First-principles data

TaTiSi [P4/mbm], 1 + 1 superlattice by r²SCAN → DOS within ~0.4 eV of EF 0.575 states/eV per atom
NiZn3 [I4/mmm] by HSE06 → DOS within ~0.4 eV of EF 0.217 states/eV per atom